DFT results

r2SCAN meta-GGA gives monoclinic Li₆Ge₂O₇ (P2₁/c, monoclinic) a nearest neighbours (Ge–O) of 1.73 Å and a nearest neighbours (Li–O) of 1.85 Å.
r2SCAN meta-GGA gives orthorhombic La₃SbO₇ (Cmcm, orthorhombic) an electron mass (along b) of 0.67 m_e, an electron mass (along c) of 0.71 m_e and an electron mass (along a) of 0.74 m_e.
r2SCAN+rVV10 predicts that monoclinic Au₃Sn₂Sb₂ (C2/m, monoclinic) has a field gradient Vzz (Sn) of -5.58 ×10²¹ V/m², a field gradient's asymmetry (Sn) of 0.24, a field gradient Vzz (Sb) of 10.3 ×10²¹ V/m², a field gradient's asymmetry (Sb) of 0.46, a quadrupole coupling size (Sb) of 135 MHz and a highest NQR line (Sb) of 39.1 MHz.
r2SCAN+rVV10 predicts that rhombohedral RbTbIn₂I₆ (R3, rhombohedral) has a distance to the next valence band of 0.70 eV.
r2SCAN meta-GGA predicts that rhombohedral PbTa₃(PO₄)₆ (R3, rhombohedral) has a field gradient Vzz (Pb) of 1.39 ×10²¹ V/m² and a field gradient's asymmetry (Pb) of 0.00.
r2SCAN meta-GGA gives orthorhombic Mg₂Au₉Zn₃ (C222, orthorhombic) a field gradient Vzz (Mg) of 1.38 ×10²¹ V/m², a field gradient's asymmetry (Mg) of 0.05, a quadrupole coupling size (Mg) of 6.65 MHz and a highest NQR line (Mg) of 1.99 MHz.
r2SCAN meta-GGA predicts that orthorhombic Sr₂Sn (Pnma, orthorhombic) has an elastic constant (C11) of 34.8 GPa, an elastic constant (C12) of 17.8 GPa, an elastic constant (C13) of 14.5 GPa, an elastic constant (C22) of 52.1 GPa, an elastic constant (C23) of 23.0 GPa and an elastic constant (C33) of 52.3 GPa.
r2SCAN+rVV10 gives Si2As2O7 (P-1) an elastic constant (C44) of 6.9 GPa, an elastic constant (C55) of 17.6 GPa, an elastic constant (C66) of 21.8 GPa, an elastic constant (C14) of -2.7 GPa, an elastic constant (C15) of 3.4 GPa and an elastic constant (C16) of -19.3 GPa.
r2SCAN+rVV10 predicts that orthorhombic Ca₂ZnBi₂ (Ibam, orthorhombic) has a states at Fermi level with spin-orbit coupling of 0.10 per eV per atom.
r2SCAN shifted to the HSE06 gap predicts that orthorhombic AcCuTh₂N₄ (Cmcm, orthorhombic) has a refractive index at long wavelengths of 2.79, an electronic permittivity of 7.80, a refractive index at 589 nm of 3.11, a birefringence at long wavelengths of 0.095, a birefringence at 589 nm of 0.194 and an onset of direct absorption at 1 per μm of 2.13 eV.
r2SCAN+rVV10 predicts that rhombohedral EuSn₂P₂ (R3̄m, rhombohedral) has a resistivity times mean free path along worst axis of 349 ×10⁻¹⁶ Ω m² and a spin polarisation of current of 68 %.
r2SCAN meta-GGA predicts that rhombohedral Sc₃Zr₃TiN₈ (R3̄m, rhombohedral) has a colour CIELAB (L*) of 58, a colour CIELAB (a*) of -2, a colour CIELAB (b*) of -13 and a colour CIELAB (C*) of 13.
r2SCAN meta-GGA gives trigonal BaSnV₂O₈ (P3̄, trigonal) an energy above hull of 9 meV/atom, a cohesive energy of 5.71 eV/atom, a density of 4.33 g/cm³ and a formation energy with spin-orbit coupling of -2.596 eV/atom.
r2SCAN+rVV10 predicts that tetragonal La₂Pt₂Te (P4/mbm, tetragonal) has a reflectance (450 nm) of 46 %, a reflectance (550 nm) of 44 %, a reflectance (633 nm) of 51 % and a reflectance (650 nm) of 52 %.
r2SCAN meta-GGA predicts that monoclinic Ca₃Rh₂Si₄ (C2/m, monoclinic) has a mean interband ε2 from 800 to 2500 nm of 22.
r2SCAN+rVV10 gives Sr2PdAuSb2 (P-6m2) a plasma frequency of 3.55 eV, a rms Fermi velocity of 7.93 ×10⁵ m/s, a resistivity times mean free path of 31.9 ×10⁻¹⁶ Ω m², a lowest plasma frequency of 0.22 eV, a highest plasma frequency of 4.34 eV and a resistivity times mean free path along best axis of 21.4 ×10⁻¹⁶ Ω m².
r2SCAN meta-GGA gives monoclinic HfTiC (C2/m, monoclinic) a resistivity times mean free path along worst axis of 26.4 ×10⁻¹⁶ Ω m².
HSE06 hybrid DFT predicts that monoclinic Rb₃UTe₄ (P2/c, monoclinic) has a calculated band gap of 1.28 eV.
r2SCAN meta-GGA predicts that orthorhombic CsCu₂H₃ (Cmcm, orthorhombic) has an electrons per atom (filled shells, Cs 5p) of 6.0, a band centre from the valence band top (filled shells, Cs 5p) of -9.20 eV, an electrons per atom (filled shells, Cu 3d) of 9.8, a band centre from the valence band top (filled shells, Cu 3d) of -2.23 eV, an electrons per atom (filled shells, H 1s) of 1.4 and a band centre from the valence band top (filled shells, H 1s) of -4.50 eV.
r2SCAN+rVV10 predicts that orthorhombic Cs₂LiInP₂ (Ibam, orthorhombic) has an electron mass (along a) of 0.41 m_e, an electron mass (along c) of 0.57 m_e and an electron mass (along b) of 2.0 m_e.
HSE06 hybrid DFT predicts that tetragonal Sr₂Cu₃O₂Se₂ (I4/mmm, tetragonal) has a calculated least direct gap of 1.43 eV.
r2SCAN meta-GGA predicts that trigonal CsRbPbF₆ (P312, trigonal) has an energy above hull of 53 meV/atom, a cohesive energy of 3.65 eV/atom, a density of 4.07 g/cm³ and a formation energy with spin-orbit coupling of -2.561 eV/atom.
r2SCAN+U predicts that monoclinic CuCd(SeO₃)₂ (P2₁/c, monoclinic) has a calculated band gap of 2.29 eV.
r2SCAN meta-GGA gives orthorhombic CaYNi₂In₄ (Amm2, orthorhombic) an electrons per atom (filled shells, In 5p) of 2.4 and a band centre from the Fermi level (filled shells, In 5p) of -2.77 eV.
r2SCAN meta-GGA predicts that tetragonal Nb₄MoSn₂Si (I4/mcm, tetragonal) has an electrons per atom (filled shells, Nb 4d) of 4.4, a band centre from the Fermi level (filled shells, Nb 4d) of -2.34 eV, an electrons per atom (filled shells, Mo 4d) of 5.3, a band centre from the Fermi level (filled shells, Mo 4d) of -2.51 eV, an electrons per atom (filled shells, Sn 5s) of 1.2 and a band centre from the Fermi level (filled shells, Sn 5s) of -8.56 eV.
r2SCAN meta-GGA predicts that monoclinic Pt₈Al₂Si (C2/m, monoclinic) has a plasma frequency of 3.68 eV, a rms Fermi velocity of 4.61 ×10⁵ m/s, a resistivity times mean free path of 18.3 ×10⁻¹⁶ Ω m², a lowest plasma frequency of 2.83 eV, a highest plasma frequency of 4.09 eV and a resistivity times mean free path along best axis of 15.0 ×10⁻¹⁶ Ω m².
r2SCAN shifted to the HSE06 gap predicts that monoclinic Na₂YScS₄ (P2/m, monoclinic) has a refractive index at long wavelengths of 2.26, an electronic permittivity of 5.13, a refractive index at 589 nm of 2.39, a birefringence at long wavelengths of 0.133, a birefringence at 589 nm of 0.172 and a Abbe number of 13.
r2SCAN+U predicts that Gd2V2O7 (P-1) has a hole mass (at 4° from c) of 4.9 m_e, a hole mass (at 9° from the normal to the bc plane) of 12 m_e and a hole mass (at 6° from the normal to the ac plane) of 17 m_e.
r2SCAN meta-GGA predicts that tetragonal ZrPd₁₂Sn₃ (P4/mmm, tetragonal) has an energy of formation of -0.59 eV/atom.
r2SCAN meta-GGA predicts that Pd6Pt5Sn (Cmmm) has a mean Bader charge (Pd) of 0.02 e, a mean Bader charge (Pt) of -0.24 e and a mean Bader charge (Sn) of 1.08 e.
r2SCAN meta-GGA gives triclinic Cu₇Zn₄Al (P1̄, triclinic) a field gradient Vzz (Al) of -0.51 ×10²¹ V/m², a field gradient's asymmetry (Al) of 0.97, a quadrupole coupling size (Al) of 1.79 MHz and a highest NQR line (Al) of 0.477 MHz.
r2SCAN meta-GGA gives monoclinic MnPd₂ (C2/m, monoclinic) a shear modulus of 59.4 GPa, a Young's modulus of 158 GPa, a Poisson ratio of 0.33, a density of 9.96 g/cm³, a hydrostatic bulk modulus of 152 GPa and a universal anisotropy index of 1.2.